Simulation summary

Cu3AlNi2 [No. 156] was studied in PET-OMat-S (machine-learned potential), where its bulk modulus B_0 equals 145 GPa.